Crystal, Symmetry, System, Theory, Remark, Total magnetic moment per atom [μB per atom]
Mn8Co4SiGe3, No. 215, -, GGA-PBEsol, -, 0.75
zircon-type holmium chromate(V), -, -, GGA-PBEsol, doubtful, 0.50
FePdP(100) slab, No. 129, 10.8 Å film, r²SCAN, -, 0.66
CoNi3Cu2(11-20) slab, No. 156, 7.4 Å film, r²SCAN, -, 0.67
NiAgCu3(11-20) slab, No. 160, 5.2 Å film, GGA-PBEsol, -, 0.09
AgCoCl3, No. 36, "freestanding sheet, 2 layers", r2SCAN+D3(BJ), not the ground state, 0.60
CrPd3Cu3(0001) slab, No. 176, 11.0 Å film, GGA-PBEsol, not the ground state, 0.55
CrMnFeNi5, No. 71, -, TM, doubtful, 0.73
D019 Ni3In, -, -, WC, -, 0.11
Co3Ag2Cu2, I4mm, "(100) surface, 4.0 Å film", GGA-PBEsol, -, 0.77
PtNi4Cu4, I4/mmm, "(100) surface, 3.8 Å film", r²SCAN, -, 0.45
LaYMo2O8, I-4m2, -, PBEsol+SOC, -, 0.16
MnFeAu4Pd3, No. 8, -, GGA-PBEsol, -, 0.86
Sr3Cr2O8(100) slab, No. 5, 12.9 Å film, LDA, -, 0.15
RhCoPt2, R-3m, "(11-20) surface, 6.7 Å film", r²SCAN, -, 1.06
VPdTe4, No. 8, -, HSE03, -, 0.20
Cr2CuAgSbS6, C2, -, r²SCAN, -, 0.45
TbNiSb2, No. 129, -, PBEsol+SOC, -, 1.45
MnFe3Ni, No. 160, -, GGA-PBEsol, doubtful, 0.11
CrGaS3, No. 36, -, vdW-DF2, -, 0.60
Fe8N, -, "film, in (101) orientation,, about 8 Å thick, with Mn for the outermost Fe", HSE, -, 2.67
CoNiCu3, R3m, -, AM05, -, 0.31
manganese aluminum, No. 221, -, HSE, -, 1.74
PdNi3(10-10) slab, No. 166, 5.9 Å film, HSE, -, 0.78
CsCaMnCl6, C2, "(100) surface, 10.4 Å film", r²SCAN, -, 0.44
ScMnGe, No. 62, -, r²SCAN, not the ground state, 1.20
PtCo5Al6, Cmmm, -, optB88-vdW, -, 0.11
plutonium(III) oxysulfide, No. 164, -, HSE, -, 2.00
Sc3CoIn2(110) slab, No. 123, 9.0 Å film, HSE, -, 0.09
TaNbNi2Si4, No. 99, -, r²SCAN, -, 0.13
Co2Pt7, No. 69, -, r²SCAN, -, 0.70
Cs2Rh2NiS4(110) slab, No. 69, 5.1 Å film, LDA, -, 0.09